Simulation summary

r²SCAN run on B3BrLa2 [P-6m2, #187] finished: lattice constant a = 7.856 Å, lattice constant c = 8.554 Å
HSE run on diamond cubic Si [Fd-3m], interstitial Nb, charge +2, spin 3/2, about Td symmetry, nucleus: Nb with 10 Si at 2.49 to 2.79 Å, part of the defect and with the most spin (remark: transition-metal guests' couplings missed their lab check; sensitive to the k-mesh; the orbital term is left out, and may be large) finished: axial ⁹³Nb hyperfine coupling b (A∥ = a + 2b) = 0.00 MHz
LDA run on wurtzite ZnO with Na on 16.7% of the cation sites and Ga on 16.7% of the cation sites, stress-free, one quasi-random Zn32Na8Ga8O48 cell, single domain (remark: not checked against measurements; the gap is narrow, which makes responses unsure) finished: piezoelectric constant e33 = 1.20 C/m², piezoelectric constant e31 = -0.58 C/m², piezoelectric constant e15 = -0.47 C/m², piezoelectric constant e31,f of a clamped film = -1.24 C/m²
LAK on r2SCAN geometries run on a-InGaZnO4 cooled at a rate of 3 × 10¹² K/s, O atom (bonded to 4 In; to 4 In and 1 Zn without the defect; 2.56 Å from the defect) at an O vacancy holding two H (charge +2; as one H on metal and a hydroxyl; the missing O was bonded to 2 In and 1 Ga; nearest metals Ga at 1.9 Å, In at 2.0 Å, In at 2.3 Å, Ga at 3.3 Å and Zn at 3.6 Å) (remark: such values missed their lab check; a learned potential made the glass; the sign means little, as η is near 1) finished: quadrupole coupling C_Q of ¹⁷O = 3.04 MHz
B3LYP-D4/C-PCM run on the first transition state in the aqueous cleavage of the Si-O bond of Si(OSiH3)2(NH2)-OSiH3 (a cluster model of silicon oxynitride) by OH⁻, 3 further explicit waters, etchant at 1 mol/L, associative path; at this point: Si-O forms finished: Si-O distance (bond to the leaving group) = 1.643 Å, magnitude of the imaginary frequency = 123 cm-1, Si-O distance (forming bond) = 2.509 Å, angle between the forming bond and the bond to the leaving group = 82 degrees
r2SCAN+rVV10 run on butanal adsorbed on bare Cu2O(111), coverage 0.81 per nm², intact finished: deformation energy of the surface = 0.41 eV, deformation energy of the adsorbate = 0.11 eV, interaction energy of the deformed adsorbate and surface = -1.85 eV, nonlocal dispersion term of the adsorption energy = -0.36 eV
LDA run on BaTiO3 perovskite (2 Ta_Ti + 1 Ba vacancy per 8 f.u.), lowest arrangement found, stress-free, space group Cm, pseudocubic axes a ≤ b ≤ c, single domain at 0 K and fixed strain (remark: the same calculation in r2SCAN+rVV10 missed its lab check; seems to include a switch that may be irreversible; the cell is polar, so this may be a frozen ferroelectric's response) finished: permittivity between fields of ±1 MV/cm (along b) = 194, polarization induced by 1 MV/cm (along b, in the stiffer sense) = 6.66 μC/cm², energy density stored at 1 MV/cm (along b, in the stiffer sense) = 3.07 J/cm³, polarization induced by 1 MV/cm (along b, in the softer sense) = 27.55 μC/cm², energy density stored at 1 MV/cm (along b, in the softer sense) = 5.88 J/cm³
RPBE run on Al3Sc [Pm-3m, #221], Ge_{Al} defect (remark: not checked against measurements) finished: formation energy relative to that of Ge's most stable site (extreme Al-rich limit, where a native defect costs no energy) = 0.00 eV, formation energy relative to that of Ge's most stable site (extreme Sc-rich limit, where a native defect costs no energy) = 0.00 eV, formation energy relative to that of Ge's most stable site (chemical potentials midway between their two extremes) = 0.00 eV
RPBE on r2SCAN geometries run on Ir [Fm-3m, #225], La solute (remark: the same calculation in r2SCAN missed its lab check on differences between solutes; may not be converged with the cell's size; this route is in doubt) finished: equilibrium activation energy of diffusion by vacancies, from its most stable site = 2.79 eV
GGA-PBEsol run on Mg and Si co-doped wurtzite Al0.75Sc0.25N (8.33% and 8.33% of cation sites, respectively), stress-free, one quasi-random Al28Sc12Si4Mg4N48 cell (remark: not checked against measurements) finished: lattice constant a = 3.236 Å, lattice constant c = 4.979 Å
r²SCAN run on Cl at the Ir/TiN coincidence phase boundary with (111) planes facing each other and N-terminated TiN, substituting on the most open Ir site, one solute atom per 1.02 nm², matched at 16:13 surface cells, rotated by 13.9°, TiN strained by 0.8% and 0.8% (remark: not checked against measurements; an idealized interface, with no sites tried inside the TiN; the solute relaxes over 1 Å off that site) finished: segregation energy from a substitutional site in bulk Ir (negative if bound) = -2.89 eV
rev-vdW-DF2 run on unmodified molybdenum (110), ordered monolayer of the phosphonic acid C6H6F9O3P (R-PO(OH)2 → RPO3H* + ½ H2, R = 1H,1H,2H,2H-perfluorohexyl), 2.86 molecules per nm², 1 per cell (remark: not checked against measurements) finished: reaction energy per molecule (from the uncoated surface and the gas, negative if favourable) = -3.10 eV, reaction energy per area (from the uncoated surface and the gas, negative if favourable) = -8.9 eV/nm², work function of the uncoated surface = 4.83 eV
r2SCAN+rVV10 run on polar Pca2₁ ZrO2 containing Bi on 6.25% of cation sites together with compensating O-site vacancies on 1.56% of O sites, stress-free, one quasi-random Zr30Bi2O63 cell, uniform polarization reversal through the tetragonal structure finished: volume per cation site (at the transition state) = 34.47 Å³, computed band gap (at the transition state) = 2.74 eV
HSE06 on r2SCAN geometries run on amorphous mixed oxide of indium, gallium and zinc in the atomic proportions 2:3:1, Ga atom (bonded to 4 O; 3.73 Å from the defect) at an O vacancy holding two H (charge 0; as two H on metals; the missing O was bonded to 2 In, 1 Ga and 1 Zn; nearest metals In at 1.8 Å, Ga at 2.1 Å, Zn at 2.4 Å, In at 2.4 Å and In at 3.4 Å) (remark: such values missed their lab check; a learned potential made the glass) finished: quadrupole coupling C_Q of ⁷¹Ga = -13.5 MHz
rev-vdW-DF2 run on CO adsorbed on Ru(10-15) already carrying 8.9 O adatoms per square nanometre, 1.35 nm² cell (remark: the search may have missed a lower arrangement of the layer) finished: net Bader charge on the adsorbate = -0.07 e, work function change on adsorption = 0.00 eV, highest harmonic wavenumber of the adsorbate = 2010 cm-1
PBE0-D3(BJ) run on gas-phase reaction AsH2(NiPr2) → AsH2 + NiPr2 (remark: not checked against measurements) finished: bond dissociation enthalpy at 298 K = 204.9 kJ/mol, reaction entropy at 298 K and 1 bar = 179 J/(mol K)
r2SCAN+rVV10 run on ZrCl4 on hydroxylated monoclinic HfO2(001) with 7.6 bridging OH per nm², coverage 0.95 per nm², intact finished: deformation energy of the surface = 1.94 eV, deformation energy of the adsorbate = 2.46 eV, interaction energy of the deformed adsorbate and surface = -7.27 eV, nonlocal dispersion term of the adsorption energy = -0.65 eV, zero-point energy change on adsorption = 0.04 eV, highest harmonic wavenumber of the adsorbate = 388 cm-1
HSE run on missing O atom near the interface of amorphous Al2O3 with amorphous In3GaZn2O8, 2.0 Å into the amorphous Al2O3 from interface 1, at a site bonded to 2 Al + 1 In (remark: one site in one model) finished: net spin moment (charge state +1) = 1 μB, shortest distance across the vacancy, Al-In (charge state +1) = 3.56 Å, largest Hirshfeld spin of one atom, on In (charge state +1) = 0.49 μB
transition-state theory on ωB97M-V//r2SCAN+rVV10 run on amorphous Ta2O5 film surface with an areal OH density of 4.7/nm², tricarbonyl(trimethylenemethane)ruthenium adsorbed on a full inhibitor layer of ethanol (bound by EtOH + OH* → C2H5O* + H2O; 4.7 per nm²), less one molecule per cell,, 1.27 nm² cell (remark: not checked against measurements; one patch of a glass that a learned potential made; the slab has a lower form; with estimated vibrations) finished: Arrhenius activation energy of molecular desorption (250 °C) = 0.60 eV, log10 of the rate constant of molecular desorption in s⁻¹ (150 °C) = 10.3, log10 of the rate constant of molecular desorption in s⁻¹ (250 °C) = 11.7, log10 of the rate constant of molecular desorption in s⁻¹ (350 °C) = 12.7
DD-PBE0 on HSE06 geometries run on α-quartz O2Si, Zr_{Si}–V_{Si}, charge -1, spin 1/2, about C1 symmetry, nucleus: Si with 4 O at 1.59 to 1.71 Å, 2.43 Å from the atom with the most spin (remark: the isotropic part lacks core polarization) finished: isotropic ²⁹Si hyperfine coupling a = 10.4 MHz, axial ²⁹Si hyperfine coupling b (A∥ = a + 2b) = -0.55 MHz
ωB97M-V/C-PCM//B3LYP-D4 run on neutral aqueous hydrolysis of GeH3–SnH3 (a cluster mimicking GeSn) at the Ge–Sn bond, 3 further explicit waters, in pure water, direct path with no adduct (remark: this method missed its lab check) finished: Gibbs energy barrier at 25 °C (largest rise from the reactants or any minimum reached first) = 148.6 kJ/mol, log10 of the Eyring rate per bond in s⁻¹ (25 °C, in pure water) = -13.2
GGA-PBEsol run on wurtzite Al0.75Sc0.25N with Si on 6.25% of the cation sites and compensating vacancies on 2.08% of the cation sites, (0001) film at -1% biaxial strain, one quasi-random Al32Sc12Si3N48 cell, single domain (remark: not checked against measurements) finished: piezoelectric constant e33 = 2.04 C/m², piezoelectric constant e31 = -0.64 C/m², piezoelectric constant e15 = -0.37 C/m², piezoelectric constant e31,f of a clamped film = -1.65 C/m²
r2SCAN+rVV10 run on β-Si3N4(0001) surface terminated with 6.0 NH2 and 6.0 NH per nm², band of the bend of NH bonded to two Si (the higher in wavenumber of 2 such; 3 modes per cell) at the reacting site after the step N-H* + SiH2I2 → N-SiH2I* + HI, 1.5 nm² cell (remark: not checked against measurements; the product may have lower forms) finished: infrared intensity (per cell, field normal to the surface) = 120 km/mol
rev-vdW-DF2 run on P_Se defect in a free-standing 1T-SnSe2 monolayer (remark: not checked against measurements) finished: formation energy when neutral (from black P and solid Se) = 1.94 eV